First-principles data

| Formula | Space group | System | Theory | Remark | Result |
|---|---|---|---|---|---|
| o-hafnium oxide | Pca21 | yttrium-on-hafnium substitution, charge 0, spin 1/2, about C1 symmetry, nucleus: O with 3 Hf at 2.05 to 2.15 Å, 2.71 Å from the atom with the most spin | HSE | a lower, rearranged state exists; the defect's images may have set the spin's place; the electron may be partly the host's own | principal ¹⁷O hyperfine value (smallest in size) 0.93 MHz; principal ¹⁷O hyperfine value (middle in size) 1.14 MHz; principal ¹⁷O hyperfine value (largest in size) -18.5 MHz; core-polarization part of the isotropic ¹⁷O hyperfine coupling 5.38 MHz |
| α-cristobalite SiO2(101) slab bearing 4.9 single silanols (≡Si-OH) per square nanometer of surface | - | loss peak (mostly the O-H stretch of OH bonded to Ta; the lower in wavenumber of 2 such) in the infrared difference spectrum (after less before, reacting groups only, field normal to the surface, 20 cm-1 line width) of the step Ta-O-H* + HfCl4 → Ta-O-HfCl3* + HCl (earlier: TaCl5 binds at O-H and loses Cl as HCl, then H2O replaces the grafted group's Cl with OH, releasing HCl (four times)), cell area 1.6 nm² | r2SCAN+rVV10 | not checked against measurements; the product may have lower forms | infrared intensity lost (per cell, as that of one line of the same height) 14 km/mol |
| CH3CH2OH* on dmbd-precovered Ru(0001) (1.3 dmbd/nm²) | - | 1.59 nm² cell, dmbd: 2,3-dimethylbutadiene | optB88-vdW//rev-vdW-DF2 | the same calculation in rev-vdW-DF2 missed its lab check on clean surfaces; the clean surface's cell may differ in width | change in adsorption energy from the clean surface (positive if weaker) 0.07 eV |